DFT results

| Crystal | Symmetry | Functional | Formation enthalpy [eV per atom] | expt. |
|---|---|---|---|---|
| Co6Ge2C | P4/mmm | r²SCAN | 0.13 | - |
| Cu5Au5Al2 | C2/m | r²SCAN | -0.18 | - |
| MgHg | Pm-3m | r²SCAN | -0.23 | formation enthalpy = -56.3 kJ/mol for MgHg, or -0.292 eV/atom (298 K, Knudsen effusion mass spectrometry) |
| Sr2ZnRhO6 | No. 87 | r²SCAN | -1.90 | - |
| Zr5Si2Sb | No. 140 | r²SCAN | -0.90 | - |
| NaBaAsO4 | No. 156 | r²SCAN | -2.26 | - |
| Sr8PdAu2 | C2/m | r²SCAN | -0.44 | - |
| Ca2Pd6P | No. 12 | r²SCAN | -0.72 | - |